Calculated properties

| compound | symmetry | case | theory | remark | result |
|---|---|---|---|---|---|
| wurtzite Al0.67Sc0.33N with Zn on 6.25% of the cation sites and compensating vacancies on 2.08% of the N sites | - | stress-free, one quasi-random Al29Sc16Zn3N47 cell | r2SCAN+rVV10 | - | static permittivity perpendicular to c (at fixed strain) 9.67; static permittivity along c (at fixed strain) 13.31 |
| cyclo[C(CHCH2)CHCHCHCH] adsorbed on Rh(211) | - | - | rev-vdW-DF2 | - | net Bader charge on the adsorbate -0.24 e; work function change on adsorption (one adsorbate per 1.07 nm²) -0.79 eV; highest harmonic wavenumber of the adsorbate 3106 cm-1 |
| the reaction SiH2Cl* → SiHCl* + H* on Si-terminated C54-TiSi2(111) | - | - | harmonic transition-state theory on optB88-vdW//rev-vdW-DF2 | the same calculation in rev-vdW-DF2 missed its lab check on barriers | log10 of the forward rate constant in s⁻¹ (200 °C) 10.2; log10 of the forward rate constant in s⁻¹ (300 °C) 10.6; log10 of the forward rate constant in s⁻¹ (400 °C) 10.9; log10 of the backward rate constant in s⁻¹ (300 °C, per site at unit coverages) 9.1 |
| amorphous InGaZnO4 (cooled at 270 K/ps) | - | O atom (bonded to 2 Ga and 1 Zn; 2.28 Å from the defect) at an O vacancy (charge +2; the missing O was bonded to 1 In, 1 Ga and 1 Zn; nearest metals Ga at 1.7 Å, Zn at 2.4 Å, In at 2.9 Å, Zn at 3.1 Å and In at 3.6 Å) | DFT-r2SCAN | not checked against measurements; a learned potential made the glass; the structure isn't a minimum in HSE06; without the cell's charged background, about 0.2 eV higher per unit of positive charge; with the core hole its sign may differ | initial-state O 1s binding-energy shift (relative to its element's mean in the defect-free film) 0.23 eV; initial-state O 1s binding-energy shift (relative to the same atom without the defect) 0.11 eV |
| diamond cubic Si | Fd-3m | Hf on Si's site, neutral, Hf relaxed off the site | DFT-HSE06 | from a small supercell, whose images affect the defect strongly | distance from Hf to Si (the 3 nearest Si among the neighbors of Hf and of its starting site) 2.52 Å; stretching force constant between Hf and Si (the 3 nearest Si among the neighbors of Hf and of its starting site) 10.6 eV/Å²; distance from Hf to Si (the 4th nearest Si among the neighbors of Hf and of its starting site) 2.81 Å; stretching force constant between Hf and Si (the 4th nearest Si among the neighbors of Hf and of its starting site) 4.1 eV/Å² |
| an O vacancy near the interface of amorphous HfO2 on amorphous Al2O3 | - | 0.9 Å into the amorphous HfO2 from interface 1, total charge 0, reaction: among the atoms of the O vacancy + H2, a step that breaks Hf-H, Hf-H and Al-H and forms Hf-H, Hf-H and Al-H | HISS | one path at one site in one model; not checked against measurements | energy of the initial state relative to the neutral site alone and H2 in the gas -0.94 eV; energy of the final state relative to the neutral site alone and H2 in the gas -0.94 eV |
| carbon-bridged OSG (SiCOH) with bridging CH₂:O = 1:3 (model Si₃₂C₁₆O₄₈H₃₂) | - | reaction Si-C + H2 → Si-H + H-C of one molecule with one Si-C bond, product state for one representative 1.87 Å Si–C bond, attacked Si initially coordinated by 1 O and 3 C, leaving C by 2 H and 2 Si at 109°, 110° and 116° to that bond | r2SCAN+rVV10 | the glass is a bond-switching model | Bader charge of the attacked Si 2.90 e; Bader charge of the leaving C -0.71 e; Bader charge of the molecule's attacking H -0.69 e; Bader charge of the transferred H -0.03 e |
| monoclinic zirconia | - | substitutional Ta impurity at the Zr site (Ta_{Zr}), minimum-energy configuration at every charge state | DFT-r2SCAN | not checked against measurements | lowest principal value of the elastic dipole (positive if it expands the crystal) (charge +1, Fermi level at the valence band top) -8.6 eV; middle principal value of the elastic dipole (positive if it expands the crystal) (charge +1, Fermi level at the valence band top) -5.0 eV; highest principal value of the elastic dipole (positive if it expands the crystal) (charge +1, Fermi level at the valence band top) -3.2 eV |
| gaseous SiHPh | - | name: hydrido(phenyl)silicon | ωB97M-V//ωB97X-D3(BJ) | not checked against measurements | adiabatic ionization energy 7.91 eV |
| yttrium aluminum garnet (YAG) | - | substitutional B impurity at the Y site (B_{Y}) | DFT-r2SCAN | - | distance from the B atom to its nearest neighbour, O (charge -2) 1.43 Å; displacement of the B atom from the lattice site (charge -2) 1.60 Å |
| the reactant complex of the gas-phase ligand exchange MoH2Cp2 + AlCl3 → MoHCp2Cl + AlHCl2 | - | singlet | PBE0-D3(BJ)//ωB97X-D3(BJ) | not checked against measurements | enthalpy at 298 K relative to the separated reactants -148.3 kJ/mol |
| low-density amorphous SiO₂ network | - | one N2 molecule, most favorable site in one cell, center to nearest glass atom 3.19 Å before insertion, shortest contact after insertion 3.18 Å for N–O | r2SCAN+rVV10 | not checked against measurements; the glass is a bond-switching model | solution energy (from the free gas, negative if bound) -0.25 eV; zero-point correction to the solution energy 0.02 eV |
| process SbOBr(g) + e⁻ → SbO(g) + Br⁺(g) + 2e⁻ | - | - | B2GP-PLYP-D3(BJ)//ωB97X-D3(BJ) | not checked against measurements | thermochemical threshold energy at 0 K 14.50 eV |
| clean W(110) single-crystal surface | - | ordered monolayer of the thiol C6H5F9S (R-SH → RS* + ½ H2, R = 1H,1H,2H,2H-perfluorohexyl), 2.36 molecules/nm², 1 per cell | rev-vdW-DF2 | this kind of calculation missed its lab check; such tilts were far too large | tilt of the tails from the surface normal 66 degrees |
| isolated Rh⁰–Au⁰ atom pair | - | lowest electronic state found, relative to the separated-atom limit | scalar-relativistic r2SCAN | not checked against measurements | interaction energy (0.9 Å apart) 436.3 eV; interaction energy (1 Å apart) 268.1 eV; interaction energy (1.1 Å apart) 168.7 eV; interaction energy (1.2 Å apart) 107.8 eV; interaction energy (1.3 Å apart) 68.91 eV; interaction energy (1.4 Å apart) 43.73 eV |
| the reaction W((CH3)3CN)2(N(CH3)2)2* → W(CH3C(CH2)(CH3)N)((CH3)3CN)(N(CH3)2)2* + H* on Si-terminated tetragonal WSi2(112) | - | - | harmonic transition-state theory on r2SCAN+rVV10//rev-vdW-DF2 | the same calculation in rev-vdW-DF2 missed its lab check on barriers | log10 of the forward rate constant in s⁻¹ (200 °C) -2.6; log10 of the forward rate constant in s⁻¹ (300 °C) 0.1; log10 of the forward rate constant in s⁻¹ (400 °C) 2.0; log10 of the backward rate constant in s⁻¹ (300 °C, per site at unit coverages) -9.4; log10 of the reaction probability per collision from the gas (300 °C) 0.0 |
| Al(CH₃CH(CH₂)CH₃)Br₂* → AlBr₂* + CH₃CH(CH₂)CH₃* on the Al-terminated Al₃Ta(110) surface | - | - | RPBE//rev-vdW-DF2 | - | activation barrier from the adsorbed reactant 0.50 eV; energy of the transition state relative to the gas-phase reactant -0.48 eV |
| amorphous Ga2O3 | - | O atom (bonded to 3 Ga; 3.21 Å from the defect) at an O vacancy (charge 0; the missing O was bonded to 3 Ga; nearest metals Ga at 1.5 Å, Ga at 1.6 Å, Ga at 2.5 Å, Ga at 3.3 Å and Ga at 3.3 Å) | LAK on r2SCAN geometries | such values missed their lab check; a learned potential made the glass | quadrupole coupling C_Q of ¹⁷O 3.69 MHz |
| gaseous TMDSO | - | name: 1,1,3,3-tetramethyldisiloxane | binary-encounter-Bethe (BEB) theory on Hartree-Fock orbitals with an ωB97M-V threshold | not checked against measurements | electron energy at the peak of the ionization cross section 74 eV |
| amorphous HfO₂ surface bearing 6.7 OH groups per nm² | - | reaction Ru(tmm)(CO)3 → Ru(tmm)(CO)2* + CO (Ru(tmm)(CO)3 = tricarbonyl(trimethylenemethane)ruthenium) at a full inhibitor layer of aniline (bound by aniline + OH* → C6H6N* + H2O; 4.2 per nm²), 10 Pa gas pressure, 1.19 nm² cell | transition-state theory on HSE06-D3(BJ)//r2SCAN+rVV10 | not checked against measurements; a surface atom is drawn up, over an unknown barrier; from a constrained structure, not a true saddle; one patch of a glass that a learned potential made; with estimated vibrations | Arrhenius activation energy of the reaction from the adsorbed state (250 °C) 3.72 eV; log10 of the rate constant of the reaction from the adsorbed state in s⁻¹ (250 °C) -22.6; log10 of the reaction probability per collision (250 °C) -36.1 |
| P21/c HfO₂ with 18.8% of the cations replaced by Sm, charge-balanced by O vacancies at 4.69% site concentration | - | zero pressure, one Hf₂₆Sm₆O₆₁ SQS | DFT-PBEsol | - | mean static permittivity (at fixed strain) 18.1; lowest principal static permittivity (at fixed strain) 16.0; middle principal static permittivity (at fixed strain) 18.7; highest principal static permittivity (at fixed strain) 19.7 |
| β-silicon nitride | P6₃/m, No. 176 | Ta in an interstitial position (Taᵢ), charge 0, spin 1/2, about S6 symmetry, nucleus: N with 3 Si at 1.75 to 1.76 Å and 1 Ta at 2.44 Å, 2.44 Å from the atom with the most spin, mean of 6 alike | DFT-HSE06 | - | principal ¹⁴N hyperfine value (smallest in size) -0.69 MHz; principal ¹⁴N hyperfine value (middle in size) -1.16 MHz; principal ¹⁴N hyperfine value (largest in size) -1.33 MHz; core-polarization part of the isotropic ¹⁴N hyperfine coupling 0.03 MHz |
| gas-phase reaction S(OMe)2 → SH(OMe) + HCHO | - | - | CCSD(T)//PBE0-D3(BJ) | not checked against measurements | reaction enthalpy at 298 K 35.0 kJ/mol |
| BaIrIn4 | Pmma | r2SCAN structure, axes b < c < a | r2SCAN with spin–orbit coupling + Boltzmann transport with a constant mean free path | the same calculation in r2SCAN missed its lab check | ordinary weak-field Hall coefficient at 295 K (negative if electron-like) (field along a) 8.33 ×10⁻¹⁰ m³/C; ordinary weak-field Hall coefficient at 295 K (negative if electron-like) (field along b) 17.9 ×10⁻¹⁰ m³/C; ordinary weak-field Hall coefficient at 295 K (negative if electron-like) (field along c) 8.22 ×10⁻¹⁰ m³/C; ordinary weak-field Hall coefficient at 295 K (negative if electron-like) (averaged over directions) 11.5 ×10⁻¹⁰ m³/C |